HSE06 run on Al2TeSe4 (I4/m), neutral antisite Se on the Te sublattice (SeTe), relative to the pure elements, supercell of 28 atoms finished: formation energy = 0.52 eV
optB86b-vdW run on Bi3Mg4 (I-43d), neutral antisite Bi on the Mg sublattice (BiMg), in the bismuth-rich limit, using a cell of 28 atoms (remark: doubtful: it includes the strain energy of another functional's geometry) finished: formation energy = 0.29 eV
PBEsol run on Ga3P2As (P6_3mc), neutral vacancy on the P sublattice (VP) (site 1 of 2), relative to the pure elements, supercell of 36 atoms finished: formation energy = 3.27 eV
PET-OMat-S (machine-learned potential) run on Fe5Ge (P-3m1), neutral antisite Fe on the Ge sublattice (FeGe), in the iron-rich limit, using a cell of 36 atoms finished: formation energy = -0.06 eV